| formula | space group | case | theory | result |
|---|---|---|---|---|
| FePtNi₃ | Cm | - | PBEsol | cell parameter a 4.472 Å; lattice parameter b 2.584 Å; cell parameter along the c axis 10.32 Å; crystallographic density Dx 12.01 g/cm^3; mean nearest-neighbour (NN) spacing 2.472 Å; average distance between Ni and its 12 nearest neighbours 2.534 Å |
| W₃ReS₄Se₄ | Pmm2 | tellurium incorporated on the selenium sublattice (site 2 of 2), 1/8 substitution | r²SCAN+D3(BJ) | cell parameter a 3.266 Å; lattice parameter b 12.76 Å; cell parameter along the c axis 5.636 Å; average bond length at the dopant site (3 nearest neighbors) 2.694 Å; ΔV_atom/V_atom 1.723 % |